DFT results

We ran DFT-LDA on SnPbSi$_3$Ge$_5$ (Cm, monoclinic) and found that its ΔH$_{mix}$ relative to Sn$_2$Si$_3$Ge$_5$ (Imm2) and Pb$_2$Si$_3$Ge$_5$ (Imm2) is 0.497 meV atom⁻¹.